crystal & space group & method & Re ε$_{r}$ at 633 nm wavelength & imaginary part of the dielectric function at 633 nm \\
\hline
Fe3GeTe2 & P63/mmc & r²SCAN+rVV10 & 3.4 & 18 \\
YNiPdIn & F$\bar{4}$3m, #216 & r²SCAN & -6.3 & 13 \\